Computed values

The band of the bend of CH bonded to two C and Ru (the 7th highest in wavenumber of 8 such; one mode per cell) at the reacting site after the step Ru(chd)(CO)3 → Ru(chd)(CO)2* + CO (chd = 1,3-cyclohexadiene) on SiO$_2$(101) (α-cristobalite, 4.9 single silanols/nm²) (A$_{cell}$ = 1.6 nm²) was studied in DFT-PBEsol (remark: not checked against measurements; the product may have lower forms), where its infrared band strength per cell for out-of-plane polarisation equals 0.3 km/mol.